We ran r2SCAN+rVV10 on a surface Ir atom (bonded to 9 Ir, and to C of the adsorbate; 0.1 Å above the adsorbate-free surface's top heavy atom) beside intact adsorbed acetylacetone (enol) on bare Ir(111) (coverage 0.98 per nm²) and found that its min. Ir-Ir bond distance is 2.70 Å, its Ir-Ir bond length (max) is 2.80 Å and its Ir(surface)-C(adsorbate) bond distance is 2.18 Å.